{"formula": "rhombohedral SrCaAsBr", "sg": "#160", "xc": "r2SCAN+rVV10 shifted to the HSE06 gap", "theoretical absorption edge offset above Eg [eV]": 0.11, "lowest photon energy with direct absorption coefficient α_dir ≥ 10 μm⁻¹ [eV]": 2.53, "absorption coefficient at 589 nm from direct transitions [per μm]": 0.00, "η_max of an ideal 0.5 μm thick solar cell (direct transitions only) [%]": 17.3}